{"formula": "180° ferroelectric domain wall lying in the (10-10) plane of wurtzite Zn0.500Mg0.500O", "case": "the zigzag inversion boundary IDB*, one random arrangement of 216 sites", "xc": "PBEsol on r2SCAN+rVV10 geometries", "remark": "not checked against measurements", "wall energy [mJ/m²]": 148, "mean barrier for the wall to move one step, held flat [mJ/m²]": 195}